amorphous SiO₂ with a methylated surface, used as a model of SiOCH, having 2.8 Si-CH₃ and 1.4 OH per square nanometer, reaction OH* + MeSO3H → O3SMe* + H2O (MeSO3H = methanesulfonic acid), 1.45 nm² of surface per supercell / optB88-vdW//r2SCAN+rVV10 (remark: not checked against measurements; one patch of a glass that a learned potential made; the slab may have a lower form) / final-state energy with products adsorbed, relative to reactants at infinite separation -0.76 eV / reaction energy to the fully separated products, referenced to the separated reactants -0.31 eV / product desorption energy 0.45 eV
amorphous Al₂O₃ with 7.2 OH per 100 Å² of surface, reaction MoOF4 → MoOF3* + F* at a full inhibitor layer of bis(dimethylamino)dimethylsilane (bound by SiMe2(NMe2)2 + H* → SiC4H12N* + C2H7N; 1.8 per nm²), 1.11 nm² of surface per supercell / HSE06-D3(BJ)//r2SCAN+rVV10 (remark: not checked against measurements; one patch of a glass that a learned potential made; the slab has a lower form) / final-state energy with products adsorbed, relative to reactants at infinite separation -1.48 eV
β-Si3N4(0001) with 6.0 NH2 and 6.0 NH per nm², etch step (*N)2(*NH)Si(NH2) + HF(g) + HF(g) → (*N)2(*NH)SiF + HF(g) + NH3(g) (HF replacing NH2, with a second HF as the proton's relay), 1.50 nm² cell / rev-vdW-DF2//r2SCAN+rVV10 (remark: not checked against measurements) / energy of the separated products relative to the separated reactants -0.94 eV / reaction energy from the separated reactants to the adsorbed products, before desorption -1.66 eV / total desorption energy of both gaseous products 0.72 eV
amorphous MoO3 with 4.1 OH per nm² (a model of molybdenum's native oxide), reaction OH* + BuSH → SBu* + H2O (BuSH = butanethiol), 1.46 nm² cell / HSE06-D3(BJ)//r2SCAN+rVV10 (remark: not checked against measurements; one patch of a glass that a learned potential made) / final-state energy with products adsorbed, relative to reactants at infinite separation -0.17 eV / reaction energy to the fully separated products, referenced to the separated reactants 1.02 eV / overall energy change from isolated reactants to isolated products (with annealing of the surface) 0.79 eV / product desorption energy 1.19 eV
the reaction CCHCHCCHC* → CCHCHC* + CHC* on Co(0001) / optB88-vdW//rev-vdW-DF2 (remark: not checked against measurements) / reaction energy relative to isolated adsorbed species, without coadsorbate interactions 0.05 eV
Ir(CO)₃* dissociation into Ir(CO)₂* and CO* on Ir(111) / rev-vdW-DF2 (remark: this method puts whole depositions too far uphill) / reaction energy relative to isolated adsorbed species, without coadsorbate interactions -0.28 eV
bare a-HfO₂ slab, ligand transfer O* + PCl3 → O-PCl2* + Cl*, which hands Cl to a top Hf atom (originally bonded to 5 O), periodic surface cell, 1.19 nm² in area / ωB97M-V//r2SCAN+rVV10 (remark: not checked against measurements; one patch of a glass that a learned potential made) / reaction energy referenced to the separated reactants -3.09 eV / lowest reaction energy found among the sites, separated reactants to product -3.71 eV
CH₃CCHCC* dissociation into CH₃CCH* and C2* on Mo(321) / r2SCAN+rVV10//rev-vdW-DF2 (remark: not checked against measurements) / reaction energy relative to isolated adsorbed species, without coadsorbate interactions -0.77 eV
surface reaction CCCCC_ads → CCCC_ads + C_ads at the Al-terminated (100) surface of RuAl / rev-vdW-DF2 (remark: not checked against measurements) / reaction energy relative to isolated adsorbed species, without coadsorbate interactions 0.95 eV
disordered RuO2 layer on Ru(0001), with 3.8 OH per nm² (a model of ruthenium's native oxide), reaction pyridine → C5H4N* + H* (by C-H scission), 1.57 nm² cell / rev-vdW-DF2//r2SCAN+rVV10 (remark: not checked against measurements; its electronic state is in doubt; one patch of a glass that a learned potential made) / final-state energy with products adsorbed, relative to reactants at infinite separation -0.32 eV
reaction CH3C(CH3)CHC(CH3)CH3* → Hdmpd* + H* on Ru(0001), Hdmpd: 2,4-dimethyl-1,3-pentadiene / rev-vdW-DF2 (remark: not checked against measurements) / reaction energy relative to isolated adsorbed species, without coadsorbate interactions -0.53 eV
surface reaction NO(ads) → N(ads) + O(ads) on Co/Si-terminated CoSi₂(110) / r2SCAN+rVV10//rev-vdW-DF2 (remark: not checked against measurements) / reaction energy relative to isolated adsorbed species, without coadsorbate interactions -3.23 eV
the reaction ScCp2Cl* + AlCl2* → ScCp2* + AlCl3* on Al/Sc-terminated Al3Sc(111) / r2SCAN+rVV10//rev-vdW-DF2 (remark: this method puts whole depositions too far uphill) / reaction energy relative to isolated adsorbed species, without coadsorbate interactions 0.26 eV
fluorine-doped silicate glass (SiOF) with 7 at% F (Si₃₆F₈O₆₈ supercell), reaction Si-F + HBr → Si-Br + HF of one molecule with one Si-F bond, for one reaction site picked to give a low-energy transition state, where F bonded to 1 Si is displaced from Si bonded to 1 F and 3 O, breaking a 1.58 Å bond / r2SCAN+rVV10 (remark: this method missed its lab check on reaction energies; the glass is a bond-switching model) / overall reaction energy from the separated molecule and glass to the reacted glass and gaseous by-product (negative if exothermic) 0.52 eV
reaction CO* → C* + O* on Rh(111) precovered with 4.0 CHC per nm², slab area 1.01 × 10⁻¹⁴ cm² per cell / RPBE//rev-vdW-DF2 (remark: not checked against measurements; the surface itself rearranges; the layer rearranges into a lower form than its reference) / reaction energy relative to isolated adsorbed species, without coadsorbate interactions 1.93 eV
phosphosilicate glass (PSG) with P:Si = 1:8 (Si₃₂P₄O₇₄ model), reaction Si-O + HF → Si-F + H-O of one molecule with one Si-O bond, attack at the Si of one SiO4 unit, 1.6 Å bond taken as typical, leaving O shared by 2 Si with a bridging angle of 156° / r2SCAN on r2SCAN+rVV10 geometries (remark: the same calculation in r2SCAN+rVV10 missed its lab check on reaction energies; the glass is a bond-switching model) / energy change on reaction, starting from the free gas and the gas-free glass (negative when favoured) 0.22 eV